DFT results

According to HSE06 ΔSCF on r2SCAN+rVV10 geometries, a Cl atom (bonded to Al) of intact adsorbed AlCl3 on AlN(10$\bar{1}$0) with 1 ML of NH$_{2}$ on Al and 1 ML of H on N (1 ML = one per top-layer atom of that element) (at a coverage of 1.08/nm²) (remark: its lab check passed, but had no case like this) has a core-level Cl 2p3/2 binding energy (from the vacuum level of the adsorbate-free surface, calibrated to one measured line) of 202.16 eV. At the HSE06 ΔSCF on r2SCAN+rVV10 geometries level, a Cl atom (bonded to Nb, and to Hf of the surface) of intact adsorbed NbCl5 on HfO$_{2}$ (amorphous, 6.7 surface OH per nm²) (at a coverage of 0.84/nm²) (remark: its lab check passed, but had no case like this; one small patch, and a learned potential made the glass; a bond of the surface opens) shows a core-level Cl 2p3/2 binding energy (from the vacuum level of the adsorbate-free surface, calibrated to one measured line) of 203.23 eV. According to PBEsol ΔSCF on r2SCAN+rVV10 geometries, a Cl atom (bonded to Mo, and to Zn of the surface) of intact adsorbed MoO2Cl2 on ZnO(10$\bar{1}$0) (wurtzite, clean surface) (at a coverage of 0.75/nm²) (remark: its lab check passed, but had no case like this; partly dissociated, with a bond stretched by over 18%; at best metastable, as a reacted form is lower) has a core-level Cl 2p3/2 binding energy (from the vacuum level of the adsorbate-free surface, calibrated to one measured line) of 204.01 eV. At the r2SCAN ΔSCF on r2SCAN+rVV10 geometries level, a Cl atom (bonded to C of the surface) of reacted SiCl4 (split into Cl3Si (on C) and Cl (on C)) on bare diamond(100), with symmetric dimers (2×1) (coverage 0.99 per nm²) (remark: its lab check passed, but had no case like this; other products may be lower) shows a core-level Cl 2p3/2 binding energy (from the vacuum level of the adsorbate-free surface, calibrated to one measured line) of 205.04 eV. At the RPBE ΔSCF on r2SCAN+rVV10 geometries level, a Cl atom (in ClMo; bonded to Mo, and to 3 Ta of the surface) of reacted MoO2Cl2 (split into ClMo (on Ta), 2 × O (on Ta) and Cl (on Ta)) on bare θ-TaN(0001), ending in Ta (at a coverage of 1.12/nm²) (remark: its lab check passed, but had no case like this; the surface is metastable, as it has a lower form; other products may be lower) shows a core-level Cl 2p3/2 binding energy (from the Fermi level, calibrated to one measured line) of 200.59 eV. According to PBEsol ΔSCF on r2SCAN+rVV10 geometries, a Cl atom (bonded to 2 Ga of the surface) of reacted ZrCl4 (split into Cl3Zr (on Ga and O) and Cl (on Ga)) on bare β-Ga2O3(010) (coverage 0.73 per nm²) (remark: its lab check passed, but had no case like this; the surface is metastable, as it has a lower form; other products may be lower) has a core-level Cl 2p3/2 binding energy (from the vacuum level of the adsorbate-free surface, calibrated to one measured line) of 205.62 eV. At the r2SCAN ΔSCF on r2SCAN+rVV10 geometries level, a Cl atom (bonded to Al, and to W of the surface) of intact adsorbed AlMe2Cl on bare (110)-oriented tungsten surface (at a coverage of 0.88/nm²) (remark: its lab check passed, but had no case like this; at best metastable, as a reacted form is lower) shows a core-level Cl 2p3/2 binding energy (from the Fermi level, calibrated to one measured line) of 198.94 eV. At the HSE06 ΔSCF on r2SCAN+rVV10 geometries level, a Cl atom (in Cl3Zr; bonded to Zr; one of 3 alike) of reacted ZrCl4 (split into Cl3FZr (with F from the slab, on F) and Cl (on Si)) on F-terminated Si(111) (one F per top-layer Si atom) (at a coverage of 0.87/nm²) (remark: its lab check passed, but had no case like this; an idealized termination; other products may be lower) shows a core-level Cl 2p3/2 binding energy (from the vacuum level of the adsorbate-free surface, calibrated to one measured line) of 205.07 eV. At the PBEsol ΔSCF on r2SCAN+rVV10 geometries level, a Cl atom (bonded to Si; one of 2 alike) of intact adsorbed SiCl4 on hydroxylated anatase TiO$_{2}$(001) at a terminal OH coverage of 4.7 nm⁻² (at a coverage of 0.78/nm²) (remark: its lab check passed, but had no case like this; the real surface's full reconstruction is left out) shows a core-level Cl 2p3/2 binding energy (from the vacuum level of the adsorbate-free surface, calibrated to one measured line) of 205.00 eV. At the PBEsol ΔSCF on r2SCAN+rVV10 geometries level, a Cl atom (in Cl3Ti; bonded to Ti; one of 3 alike) of the adsorbed product of the step O-H* + TiCl4 → O-TiCl3* + HCl on TiN(111) covered by 2/3 ML O + 1/3 ML OH, both on the N sites that continue the bulk lattice (at a coverage of 1.08/nm²) (remark: its lab check passed, but had no case like this; an idealized termination; the product may have lower forms) shows a core-level Cl 2p3/2 binding energy (from the Fermi level, calibrated to one measured line) of 197.95 eV. At the HSE06 ΔSCF on r2SCAN+rVV10 geometries level, a Cl atom (in Cl2OW; bonded to W, and to Al of the surface) of reacted WOCl4 (split into Cl2OW (on Al and O) and 2 × Cl (on Al)) on bare α-Al2O3(0001) (coverage 0.73 per nm²) (remark: its lab check passed, but had no case like this; other products may be lower) shows a core-level Cl 2p3/2 binding energy (from the vacuum level of the adsorbate-free surface, calibrated to one measured line) of 205.04 eV. According to r2SCAN ΔSCF on r2SCAN+rVV10 geometries, a Cl atom (in Cl5Si2; bonded to Si; one of 5 alike) of reacted Si2Cl6 (split into Cl5Si2 (on P) and Cl (on In)) on clean InP(110) (at a coverage of 0.68/nm²) (remark: its lab check passed, but had no case like this; other products may be lower) has a core-level Cl 2p3/2 binding energy (from the vacuum level of the adsorbate-free surface, calibrated to one measured line) of 204.91 eV.